Computed values

formula; symmetry; case; theory; maximum host-atom displacement [Å]
KCaAs; P4/nmm; neutral K self-interstitial, 24-atom supercell; DFT-r2SCAN; 0.574